Simulation summary

When Li2AgTiF8 in No. 65 is calculated with HSE06, the largest unsigned sphere-projected magnetic moment among silver sites is 0.59 μ_B and the largest unsigned sphere-projected magnetic moment among fluorine sites is 0.12 μ_B.